Calculated properties

Q: What does DFT-PBEsol give for potassium lanthanum tetrafluoride (KLaF$_4$) [P$\bar{6}$m2]?
A: The volume is 13.6 Å3/atom.

Task: estimate the SevenNet-l3i5+D3(BJ) (machine-learned potential) result for Li2TaNbO6 [C2].
Answer: volume 11.9 Å3/atom

Task: estimate the DFT (r2SCAN) result for LuSiGeNbO$_8$ [I$\bar{4}$m2].
Answer: volume 11.3 Å3/atom

Q: What does DFT-PBE give for InGaAlSb$_3$ [P3m1]?
A: The volume is 32.2 Å3/atom.